DFT results

Q: What does r2SCAN give for ZnHgH3F (space group Amm2) (remark: doubtful: it includes the strain energy of another functional's geometry)?
A: The E_f is -0.3 eV/atom.

Task: estimate the LDA result for Ru3Ga (space group I4/mmm).
Answer: E_f 0.0 eV/atom

Task: estimate the MACE-MPA-0+D3(BJ) (machine-learned potential) result for Sc2HfSiO7 (space group Cm).
Answer: E_f -3.5 eV/atom

Q: What does LDA give for Rb5AgSe3 (space group P-62m) (remark: doubtful: it includes the strain energy of another functional's geometry)?
A: The E_f is -0.8 eV/atom.

Task: estimate the r2SCAN result for TaFe6Si6 (space group P6/mmm) (remark: not the ground state; doubtful: it includes the strain energy of another functional's geometry).
Answer: E_f -0.3 eV/atom

Task: estimate the PBEsol result for Sr2AlNbO6 (strontium aluminum niobate) (space group P4/mmm).
Answer: E_f -3.1 eV/atom

Task: estimate the RPBE result for TaMnPtAl (space group F-43m).
Answer: E_f -0.4 eV/atom

Q: What does r2SCAN give for NiCoPtAl3 (space group P4mm) (remark: doubtful: it includes the strain energy of another functional's geometry)?
A: The E_f is -0.7 eV/atom.

Task: estimate the PBEsol result for SnWSe5 (space group I4mm).
Answer: E_f 0.2 eV/atom

Task: estimate the PW91 result for SrCaTi2O6 (space group P4mm) (remark: doubtful: it includes the strain energy of another functional's geometry).
Answer: E_f -3.1 eV/atom

Q: What does PW91 give for Zn2AsI (space group P3m1)?
A: The E_f is -0.2 eV/atom.

Q: What does WC give for Li2NbAsO6 (space group R3) (remark: doubtful: it includes the strain energy of another functional's geometry)?
A: The E_f is -2.1 eV/atom.